| compound | case | method | remark | result |
|---|---|---|---|---|
| polar orthorhombic (Pca21) Hf0.25Zr0.75O2 with Ti on 6.25% of the cation sites | stress-free, one quasi-random Zr23Hf7Ti2O64 cell, uniform polarization reversal with oxygen crossing the cation planes, through Pbcm | r2SCAN+rVV10 | this method missed its lab check; real films switch at far lower fields | theoretical intrinsic coercivity from the steepest slope of the polarization-reversal path, forward 13.5 MV/cm; intrinsic coercive field from the maximum slope of the switching path, backward 13.5 MV/cm |
| gallium mononitride (GaN) | Be(Ga)–V(Ga), total spin moment of 2 μB in the 0 charge state and 3 μB in the -1 charge state | r2SCAN | the same atoms are lower as another defect; may be a broken-symmetry spin state; the spin is unsure; such values missed their lab check | emission bandwidth at 0 K for electron capture by a center of charge 0 0.32 eV |